Relaxed structures from a DFT study of Ni on Ga's site at the Ga core of the Lomer edge dislocation in GaAs (F-43m)

They can include metastable forms and reference structures, such as a clean host or a free molecule. Learned potentials proposed many of the starting structures, and made any amorphous part.

The defect in the dipole's cell (As280Ga279Ni, net moment 1 μB), relaxed in r2SCAN:
560
Lattice="19.9079 -20.1493 -2.0116 19.9108 20.1493 1.9971 0 0 16.0337" pbc="T T T"
Ga 19.953 -18.002 -0.007
As 22.045 -16.562 -0.008
As 18.076 -16.511 -0.008
Ga 24.432 -12.284 -0.013
Ga 20.437 -12.245 -0.011
Ga 16.545 -12.141 -0.008
Ga 12.632 -11.978 -0.007
As 26.509 -10.879 -0.011
As 22.453 -10.811 -0.012
As 10.615 -10.674 -0.006
As 14.638 -10.678 -0.009
As 18.528 -10.747 -0.012
Ga 8.627 -6.688 0.001
Ga 12.606 -6.686 0.002
Ga 16.48 -6.546 -0.015
Ga 20.359 -6.472 -0.008
Ga 24.371 -6.465 -0.01
Ga 28.465 -6.375 -0.011
Ga 32.583 -6.375 -0.012
As 10.617 -5.39 0.019
As 6.731 -5.225 -0.004
As 14.482 -5.2 -0.017
As 18.346 -5.032 -0.008
As 22.31 -5.024 -0.009
As 26.352 -4.973 -0.011
As 34.697 -4.973 -0.013
As 30.525 -4.852 -0.012
Ga 9.393 -1.214 0.034
Ga 5.557 -0.817 0
Ga 15.67 -0.817 -0.004
Ga 1.547 -0.739 0
Ga 19.682 -0.739 -0.007
Ga 23.721 -0.697 -0.009
Ga 37.329 -0.696 -0.014
Ga 27.815 -0.62 -0.011
Ga 33.236 -0.62 -0.012
Ga 11.817 -1.205 0.088
As 19.556 -19.403 1.997
Ga 18.293 -15.094 1.996
Ga 22.256 -15.137 1.996
As 20.327 -13.667 1.996
As 24.345 -13.733 1.995
As 16.478 -13.518 1.997
Ga 18.524 -9.354 1.993
Ga 22.452 -9.367 1.995
Ga 26.497 -9.39 1.994
Ga 30.524 -9.398 1.993
Ga 10.615 -9.336 2
Ga 14.631 -9.338 2
As 8.601 -8.028 2.003
As 12.628 -8.026 2.004
As 16.57 -7.923 1.99
As 20.467 -7.898 1.996
As 24.46 -7.925 1.994
As 28.509 -7.872 1.993
Ga 10.61 -4.036 2.008
Ga 6.837 -3.869 2.005
Ga 14.386 -3.862 2.002
Ga 18.154 -3.622 1.997
Ga 22.124 -3.593 1.995
Ga 26.216 -3.517 1.994
Ga 34.833 -3.518 1.992
Ga 30.525 -3.358 1.993
As 8.783 -2.522 2.009
As 12.434 -2.523 2.034
As 5.12 -2.213 2.002
As 16.106 -2.21 1.999
As 20.043 -2.145 1.997
As 24.053 -2.116 1.995
As 36.995 -2.116 1.99
As 28.22 -2.022 1.994
As 32.83 -2.022 1.992
Ga 8.182 1.916 2.004
Ga 13.052 1.924 2.005
Ga 4.056 2.102 2.004
Ga 17.177 2.101 1.998
Ga 21.188 2.145 1.996
Ga 25.127 2.204 1.995
Ga 35.926 2.207 1.99
Ga 28.793 2.68 1.993
Ga 32.261 2.681 1.992
As 10.615 3.114 2.002
As 6.241 3.472 2.003
As 14.994 3.475 2.002
As 19.096 3.585 1.997
As 23.066 3.635 1.996
As 26.77 3.93 1.994
As 34.284 3.932 1.992
As 30.527 4.277 1.993
Ga 8.598 7.724 2
Ga 12.634 7.722 1.999
Ga 16.707 7.863 1.993
Ga 20.701 7.897 1.995
Ga 24.596 8.004 1.993
Ga 28.511 8.169 1.993
As 10.616 9.247 2
As 14.631 9.268 1.998
As 18.687 9.334 1.996
As 22.61 9.393 1.994
As 26.503 9.467 1.992
Ga 24.647 13.584 1.993
Ga 16.768 13.682 1.998
Ga 20.777 13.673 1.996
As 18.829 15.124 1.997
As 22.792 15.113 1.995
Ga 19.952 -18.001 4.001
As 22.044 -16.561 4
As 18.075 -16.51 4.001
Ga 24.433 -12.284 4.003
Ga 20.437 -12.244 4.002
Ga 16.549 -12.145 4.003
Ga 12.632 -11.98 4.004
As 26.509 -10.879 3.999
As 22.453 -10.811 4.001
As 10.615 -10.677 4.005
As 14.642 -10.684 4.003
As 18.527 -10.746 4.002
Ga 8.626 -6.685 4.005
Ga 12.598 -6.678 4.003
Ga 16.495 -6.565 4.002
Ga 20.364 -6.474 4
Ga 24.373 -6.465 3.999
Ga 28.466 -6.375 3.998
Ga 32.583 -6.376 3.997
As 10.608 -5.376 4.005
As 6.722 -5.233 4.005
As 14.502 -5.227 4.003
As 18.351 -5.036 4.001
As 22.313 -5.025 4
As 26.353 -4.973 3.998
As 34.695 -4.974 3.996
As 30.525 -4.852 3.997
Ga 9.392 -1.237 4.005
Ga 11.825 -1.23 4.005
Ga 5.552 -0.82 4.007
Ga 15.672 -0.818 4.002
Ga 1.542 -0.741 4.008
Ga 19.686 -0.741 4.001
Ga 23.723 -0.697 4
Ga 37.326 -0.697 3.995
Ga 27.816 -0.62 3.998
Ga 33.235 -0.619 3.996
As 7.746 0.532 4.006
As 13.476 0.535 4.003
As 3.677 0.697 4.008
As 17.55 0.697 4.001
As 21.582 0.745 4
As 25.62 0.816 4
As 35.432 0.819 3.994
As 29.283 1.343 3.998
As 31.771 1.344 3.997
Ga 10.614 4.639 4.005
Ga 6.402 4.917 4.006
Ga 14.832 4.92 4.003
Ga 18.884 5.009 4.001
Ga 22.849 5.051 4
Ga 26.68 5.303 3.998
Ga 34.374 5.306 3.996
Ga 30.527 5.577 3.997
As 8.581 6.221 4.005
As 12.65 6.219 4.004
As 16.797 6.417 4.003
As 20.813 6.477 4.001
As 24.664 6.627 3.998
As 28.516 6.835 3.997
As 32.537 6.837 3.995
Ga 14.643 10.758 4.003
Ga 18.686 10.779 4.002
Ga 22.61 10.786 3.998
Ga 26.51 10.807 3.999
As 16.68 12.222 4.003
As 20.671 12.248 4.001
As 24.563 12.213 3.997
As 12.631 12.277 4.004
Ga 22.982 16.525 4.001
Ga 19.015 16.555 4.002
As 21.096 18.003 4
As 19.56 -19.402 6.006
Ga 18.296 -15.095 6.007
Ga 22.262 -15.14 6.008
As 20.331 -13.67 6.007
As 24.354 -13.742 6.008
As 16.479 -13.519 6.009
Ga 18.523 -9.353 6.01
Ga 22.451 -9.364 6.005
Ga 26.497 -9.39 6.003
Ga 30.524 -9.398 6.002
Ga 10.615 -9.335 6.009
Ga 14.631 -9.338 6.006
As 8.601 -8.028 6.008
As 12.627 -8.026 6.003
As 16.57 -7.923 6.014
As 20.466 -7.896 6.006
As 24.46 -7.925 6.003
As 28.51 -7.872 6.002
Ga 10.61 -4.036 6.001
Ga 6.837 -3.868 6.006
Ga 14.386 -3.862 6.004
Ga 18.154 -3.622 6.004
Ga 22.124 -3.593 6.004
Ga 26.216 -3.517 6.002
Ga 34.833 -3.518 6
Ga 30.525 -3.358 6.001
As 8.783 -2.522 6
As 12.434 -2.524 5.976
As 5.12 -2.212 6.011
As 16.106 -2.21 6.005
As 20.043 -2.145 6.005
As 24.053 -2.116 6.004
As 36.995 -2.116 5.999
As 28.22 -2.022 6.002
As 32.83 -2.022 6.001
Ga 8.182 1.916 6.008
Ga 13.052 1.924 6.001
Ga 4.055 2.102 6.011
Ga 17.177 2.101 6.005
Ga 21.189 2.146 6.005
Ga 25.127 2.205 6.004
Ga 35.926 2.208 5.999
Ga 28.794 2.681 6.002
Ga 32.261 2.682 6.001
As 10.615 3.114 6.007
As 6.241 3.473 6.009
As 14.994 3.475 6.004
As 19.096 3.586 6.005
As 23.066 3.636 6.005
As 26.77 3.931 6.003
As 34.284 3.934 6
As 30.527 4.278 6.001
Ga 8.599 7.724 6.01
Ga 12.634 7.722 6.009
Ga 16.707 7.863 6.012
Ga 20.701 7.898 6.007
Ga 24.593 8.001 6.004
Ga 28.511 8.167 6.003
As 10.616 9.247 6.009
As 14.631 9.268 6.008
As 18.687 9.335 6.009
As 22.61 9.394 6.005
As 26.5 9.462 6.003
Ga 24.639 13.579 6.003
Ga 16.766 13.681 6.008
Ga 20.774 13.672 6.006
As 18.825 15.123 6.006
As 22.786 15.111 6.005
Ga 11.818 -1.205 7.921
Ga 19.963 -18.002 8.01
As 22.059 -16.569 8.011
As 18.082 -16.513 8.011
Ga 24.432 -12.283 8.009
Ga 20.437 -12.244 8.011
Ga 16.545 -12.14 8.013
Ga 12.632 -11.978 8.013
As 26.51 -10.88 8.007
As 22.453 -10.81 8.009
As 10.615 -10.674 8.015
As 14.638 -10.677 8.014
As 18.527 -10.747 8.015
Ga 8.627 -6.687 8.01
Ga 12.606 -6.685 8.005
Ga 16.481 -6.546 8.02
Ga 20.359 -6.471 8.009
Ga 24.371 -6.464 8.008
Ga 28.465 -6.374 8.006
Ga 32.583 -6.375 8.006
As 10.617 -5.389 7.99
As 6.732 -5.224 8.015
As 14.483 -5.201 8.024
As 18.346 -5.031 8.011
As 22.31 -5.023 8.009
As 26.352 -4.972 8.007
As 34.697 -4.973 8.005
As 30.525 -4.852 8.006
Ga 9.394 -1.214 7.975
Ga 5.558 -0.816 8.013
Ga 15.67 -0.817 8.008
Ga 1.547 -0.739 8.016
Ga 19.682 -0.739 8.009
Ga 23.721 -0.697 8.008
Ga 37.329 -0.696 8.003
Ga 27.815 -0.62 8.007
Ga 33.236 -0.619 8.005
As 7.744 0.544 8.017
As 13.481 0.539 7.998
As 3.682 0.699 8.017
As 17.547 0.699 8.008
As 21.58 0.745 8.009
As 25.619 0.816 8.009
As 35.434 0.819 8.003
As 29.283 1.342 8.006
As 31.772 1.344 8.005
Ga 10.618 4.642 8.009
Ga 6.413 4.902 8.023
Ga 14.821 4.896 8.022
Ga 18.88 5.006 8.012
Ga 22.848 5.05 8.01
Ga 26.679 5.303 8.008
Ga 34.375 5.306 8.005
Ga 30.527 5.577 8.006
As 8.583 6.219 8.013
As 12.652 6.217 8.012
As 16.787 6.404 8.016
As 20.81 6.474 8.011
As 24.663 6.626 8.009
As 28.516 6.835 8.008
As 32.537 6.837 8.006
Ga 14.642 10.757 8.013
Ga 18.688 10.781 8.013
Ga 22.611 10.787 8.01
Ga 26.51 10.807 8.007
As 16.679 12.222 8.012
As 20.672 12.249 8.011
As 24.564 12.214 8.01
As 12.631 12.277 8.013
Ga 22.982 16.525 8.009
Ga 19.015 16.555 8.01
As 21.096 18.003 8.01
As 12.359 -2.426 9.94
As 19.588 -19.407 10.014
Ga 18.296 -15.095 10.014
Ga 22.263 -15.14 10.013
As 20.331 -13.671 10.014
As 24.352 -13.739 10.012
As 16.479 -13.52 10.016
Ga 22.449 -9.363 10.012
Ga 26.497 -9.389 10.011
Ga 30.524 -9.398 10.01
Ga 10.617 -9.33 10.019
Ga 14.624 -9.33 10.017
Ga 18.519 -9.347 10.018
As 8.607 -8.016 10.022
As 12.623 -8.012 10.019
As 16.564 -7.915 10.023
As 20.464 -7.894 10.014
As 24.459 -7.925 10.012
As 28.509 -7.872 10.01
Ga 10.629 -4.055 9.985
Ga 6.846 -3.859 10.02
Ga 14.326 -3.798 10.012
Ga 18.138 -3.617 10.013
Ga 22.116 -3.591 10.012
Ga 26.213 -3.517 10.011
Ga 34.836 -3.517 10.009
Ga 30.525 -3.358 10.01
As 8.817 -2.527 9.975
As 5.135 -2.203 10.023
As 16.093 -2.197 10.019
As 20.031 -2.144 10.014
As 24.048 -2.116 10.012
As 37.002 -2.115 10.008
As 28.218 -2.023 10.011
As 32.833 -2.022 10.009
Ga 8.239 1.906 10.029
Ga 13.031 1.851 10.046
Ga 4.078 2.1 10.022
Ga 17.164 2.097 10.017
Ga 21.183 2.145 10.014
Ga 25.125 2.204 10.013
Ga 35.931 2.207 10.007
Ga 28.794 2.679 10.011
Ga 32.263 2.681 10.009
As 10.626 3.118 10.009
As 14.967 3.439 10.026
As 6.271 3.45 10.028
As 19.087 3.58 10.015
As 23.063 3.633 10.014
As 26.769 3.929 10.012
As 34.286 3.931 10.009
As 30.528 4.276 10.01
Ga 8.6 7.723 10.018
Ga 12.632 7.719 10.018
Ga 16.707 7.861 10.017
Ga 20.701 7.897 10.015
Ga 24.595 8.004 10.014
Ga 28.511 8.169 10.012
As 10.617 9.247 10.017
As 14.63 9.266 10.017
As 18.686 9.334 10.016
As 22.609 9.393 10.014
As 26.502 9.467 10.015
Ga 24.647 13.585 10.014
Ga 16.768 13.682 10.017
Ga 20.778 13.674 10.015
As 18.829 15.124 10.015
As 22.792 15.113 10.015
Ga 19.963 -18.002 12.017
As 22.059 -16.569 12.014
As 18.082 -16.513 12.017
Ga 24.432 -12.283 12.015
Ga 20.438 -12.245 12.017
Ga 16.545 -12.141 12.019
Ga 12.631 -11.979 12.02
As 26.51 -10.88 12.015
As 22.452 -10.81 12.016
As 10.615 -10.675 12.021
As 14.637 -10.679 12.019
As 18.527 -10.748 12.018
Ga 8.641 -6.667 12.022
Ga 12.599 -6.663 12.02
Ga 16.465 -6.527 12.019
Ga 20.355 -6.469 12.017
Ga 24.369 -6.464 12.015
Ga 28.465 -6.374 12.014
Ga 32.583 -6.375 12.013
As 10.619 -5.345 12.021
As 6.733 -5.22 12.022
As 14.47 -5.169 12.02
As 18.341 -5.027 12.018
As 22.307 -5.022 12.017
As 26.35 -4.972 12.015
As 34.697 -4.973 12.013
As 30.524 -4.852 12.014
Ni 12.077 -1.561 12.022
Ga 9.601 -1.425 12.022
Ga 5.661 -0.827 12.024
Ga 15.608 -0.807 12.019
Ga 1.587 -0.74 12.025
Ga 19.663 -0.739 12.018
Ga 23.714 -0.697 12.016
Ga 37.344 -0.696 12.012
Ga 27.813 -0.62 12.015
Ga 33.242 -0.619 12.013
As 13.309 0.385 12.02
As 7.966 0.463 12.023
As 3.756 0.685 12.024
As 17.515 0.688 12.018
As 21.567 0.742 12.017
As 25.614 0.815 12.017
As 35.445 0.817 12.011
As 29.284 1.34 12.015
As 31.774 1.343 12.013
Ga 10.616 4.636 12.021
Ga 6.411 4.908 12.023
Ga 14.824 4.896 12.02
Ga 18.879 5.004 12.018
Ga 22.847 5.05 12.018
Ga 26.679 5.302 12.015
Ga 34.375 5.305 12.013
Ga 30.527 5.576 12.014
As 8.583 6.219 12.022
As 12.651 6.213 12.021
As 16.788 6.404 12.02
As 20.81 6.473 12.018
As 24.663 6.626 12.017
As 28.516 6.834 12.015
As 32.537 6.835 12.014
Ga 14.642 10.757 12.02
Ga 18.688 10.781 12.019
Ga 22.612 10.788 12.018
Ga 26.516 10.815 12.018
As 16.68 12.221 12.02
As 20.672 12.249 12.018
As 24.566 12.216 12.018
As 12.631 12.277 12.021
Ga 22.993 16.527 12.019
Ga 19.022 16.557 12.02
As 21.108 18.006 12.019
As 19.56 -19.403 14.021
Ga 18.295 -15.096 14.021
Ga 22.263 -15.142 14.018
As 20.331 -13.672 14.019
As 24.354 -13.742 14.015
As 16.479 -13.52 14.022
Ga 22.449 -9.363 14.019
Ga 26.496 -9.389 14.018
Ga 30.524 -9.398 14.018
Ga 10.617 -9.33 14.024
Ga 14.624 -9.33 14.021
Ga 18.519 -9.348 14.019
As 8.607 -8.016 14.023
As 12.623 -8.012 14.021
As 16.564 -7.916 14.015
As 20.464 -7.894 14.02
As 24.458 -7.925 14.019
As 28.509 -7.872 14.018
Ga 6.845 -3.86 14.025
Ga 14.326 -3.798 14.027
Ga 18.138 -3.617 14.023
Ga 22.116 -3.591 14.02
Ga 26.213 -3.517 14.019
Ga 34.836 -3.518 14.017
Ga 30.525 -3.358 14.018
As 5.135 -2.204 14.024
As 16.092 -2.197 14.019
As 20.03 -2.144 14.021
As 24.048 -2.116 14.02
As 37.002 -2.115 14.015
As 28.218 -2.023 14.019
As 32.833 -2.022 14.017
Ga 8.239 1.906 14.017
Ga 13.03 1.852 13.994
Ga 4.079 2.099 14.027
Ga 17.164 2.096 14.019
Ga 21.183 2.145 14.021
Ga 25.125 2.204 14.021
Ga 35.931 2.207 14.015
Ga 28.794 2.679 14.018
Ga 32.262 2.681 14.018
As 10.626 3.118 14.033
As 14.967 3.439 14.014
As 6.271 3.45 14.017
As 19.087 3.579 14.021
As 23.063 3.633 14.021
As 26.769 3.928 14.019
As 34.286 3.931 14.017
As 30.528 4.276 14.018
Ga 8.6 7.723 14.026
Ga 12.632 7.719 14.024
Ga 16.707 7.861 14.022
Ga 20.701 7.897 14.021
Ga 24.595 8.004 14.02
Ga 28.512 8.168 14.019
As 10.617 9.247 14.025
As 14.63 9.266 14.024
As 18.686 9.334 14.023
As 22.609 9.393 14.02
As 26.503 9.466 14.02
Ga 24.648 13.586 14.02
Ga 16.769 13.682 14.024
Ga 20.778 13.673 14.022
As 18.83 15.124 14.023
As 22.792 15.113 14.021
Ga 10.628 -4.055 14.058
As 8.816 -2.528 14.068
As 12.358 -2.426 14.103
As 7.744 0.544 16.03
As 13.481 0.539 16.041
As 3.682 0.699 16.033
As 17.547 0.699 16.027
As 21.579 0.745 16.025
As 25.619 0.816 16.025
As 35.434 0.819 16.019
As 29.283 1.342 16.023
As 31.771 1.344 16.022
Ga 10.618 4.642 16.033
Ga 6.413 4.902 16.023
Ga 14.821 4.896 16.017
Ga 18.879 5.005 16.024
Ga 22.847 5.05 16.025
Ga 26.68 5.302 16.023
Ga 34.375 5.305 16.02
Ga 30.527 5.576 16.022
As 8.583 6.219 16.03
As 12.652 6.217 16.029
As 16.787 6.404 16.023
As 20.81 6.473 16.025
As 24.663 6.626 16.023
As 28.516 6.834 16.023
As 32.537 6.835 16.021
Ga 14.642 10.757 16.028
Ga 18.688 10.781 16.026
Ga 22.612 10.788 16.024
Ga 26.516 10.815 16.021
As 16.68 12.221 16.028
As 20.673 12.249 16.026
As 24.566 12.216 16.023
As 12.631 12.277 16.029
Ga 22.993 16.527 16.024
Ga 19.022 16.556 16.026
As 21.108 18.006 16.024
